Computed values

Compound, Symmetry, Case, Functional, Remark, Result
NiBe, Pm-3m, -, PBEsol, not checked against measurements; the lattice has imaginary phonons at 295 K in one or more functionals, ballistic conductance per area (across the (001) plane) 1.05 ×10¹⁵ S/m²; ballistic conductance per area (across the (110) plane) 1.03 ×10¹⁵ S/m²; ballistic conductance per area (across the (111) plane) 1.07 ×10¹⁵ S/m²; ballistic conductance per area (mean over all planes) 1.05 ×10¹⁵ S/m²
"RuAl (110) surface, bare before adsorption, with 16.0 × 10¹⁴ S atoms/cm² adsorbed", -, "reaction 1/2 S2(g) → S(surface), 1.00 nm² supercell", r²SCAN+rVV10, "this method missed its lab check; a rebuilt layer, which a real surface needn't reach; r2SCAN+rVV10's magnetism here may be an artefact", mean reaction energy (from zero up to this coverage) -2.09 eV; mean reaction energy (from 12.0 per nm² up to this coverage) -1.38 eV
WO2I2 adsorbed on Si-terminated tetragonal WSi2(112), -, -, optB88-vdW//rev-vdW-DF2, "the same calculation in rev-vdW-DF2 missed its lab check on binding energies; the surface itself rearranges; some starts fell apart, so it may be short-lived", harmonic free energy of adsorption at 10 Pa (200 °C) -1.74 eV; harmonic free energy of adsorption at 10 Pa (300 °C) -1.45 eV; harmonic free energy of adsorption at 10 Pa (400 °C) -1.15 eV
gas-phase reaction NiCl2 + NH3 → NiCl(NH2) + HCl, -, -, transition-state theory on r²SCAN-D4//PBE0-D3(BJ), not checked against measurements; the saddle lies below the separated products; the barrier from the reactants' complex may be much higher, log10 of the rate per molecule in s⁻¹ under 100 Pa of the co-reactant (200 °C) -3.2; log10 of the rate per molecule in s⁻¹ under 100 Pa of the co-reactant (300 °C) -1.8; log10 of the rate per molecule in s⁻¹ under 100 Pa of the co-reactant (400 °C) -0.8
InGaZnO4, P2/m, "Ag_{Ga}, cation-ordered structure, total magnetic moment 0 μB for q = 0 and 1 μB for q = -1", DD-r²SCAN, such values missed their lab check, emission width at 0 K (electron capture at charge 0) 0.55 eV; emission width at 0 K (hole capture at charge -1) 0.48 eV
4H-SiC, -, "C_{i}, 4H polytype, charge +1, spin 1/2, about C1 symmetry, nucleus: C with 1 C at 1.31 Å and 2 Si at 1.83 to 1.84 Å, part of the defect, 1.31 Å from the atom with the most spin", PBEsol on HSE06 geometries, -, isotropic ¹³C hyperfine coupling a 2.02 MHz; axial ¹³C hyperfine coupling b (A∥ = a + 2b) 25.9 MHz; net spin on the atom (in its Voronoi cell) 0.236 electrons
Si-Co-Si trilayer termination of clean CoSi2(111), -, "etch step HCl(g) → Cl (on 1 Si) + H (on 1 Co and 1 Si) (HCl breaking its H-Cl bond), 1.10 nm² supercell", RPBE//r²SCAN+rVV10, not checked against measurements, activation barrier (from the adsorbed state) 0.44 eV; transition-state energy (relative to the separated reactants) 0.44 eV; reverse barrier 1.35 eV
"TiO2 (anatase, 8 f.u.) with Lu on 1 of the Ti sites and F on 1 of the O sites", -, "lowest arrangement found, stress-free, space group Cmm2, the ideal anatase cell's axes a ≤ b", LDA, not checked against measurements, lattice constant a 3.748 Å; lattice constant b 3.790 Å; lattice constant c 9.804 Å; volume per formula unit 34.81 Å³
monoclinic HfO2, -, "F_{O}, charge 0, spin 1/2, on the O site with 3 Hf at a mean 2.08 Å, about C1 symmetry, nucleus: Hf with 7 O at 2.06 to 2.28 Å, 3.27 Å from the atom with the most spin", r²SCAN on HSE06 geometries, "hardly checked against measurements for such a metal; the orbital term is left out, and may be large; the isotropic part lacks core polarization", isotropic ¹⁷⁷Hf hyperfine coupling a -10.8 MHz; axial ¹⁷⁷Hf hyperfine coupling b (A∥ = a + 2b) 1.97 MHz
"1,3-dimethylimidazol-2-ylidene adsorbed on amorphous SiO2 with 4.1 OH per nm²", -, associative (non-dissociative) adsorption at 0.69 nm⁻², rev-vdW-DF2//r²SCAN+rVV10, "the same calculation in r2SCAN+rVV10 missed its lab check; one small patch, and a learned potential made the glass; the surface is metastable, as it has a lower form; at best metastable, as a reacted form is lower in r2SCAN+rVV10", adsorption energy (negative if bound) -1.23 eV
elementary step CH2NH2* + * → CH2* + NH2* on Co(0001), -, -, harmonic transition-state theory on r²SCAN+rVV10//rev-vdW-DF2, the same calculation in rev-vdW-DF2 missed its lab check on barriers, "log10 of the forward rate constant in s⁻¹ (200 °C) 4.0; log10 of the forward rate constant in s⁻¹ (300 °C) 5.6; log10 of the forward rate constant in s⁻¹ (400 °C) 6.7; log10 of the backward rate constant in s⁻¹ (300 °C, per site at unit coverages) 3.2"
"interstitial O impurity in the Σ23 (5 -14 3)/(-5 -13 6) asymmetric boundary of bcc Mo, misorientation angle 40.5°", -, "site 1 of 86, sorted from most to least stable with an ML potential, 0.66 solute atoms nm⁻²", r²SCAN, -, shortest O-Mo distance 2.03 Å; Bader charge of the O solute -1.24 e; Voronoi volume of the O solute 11.2 Å³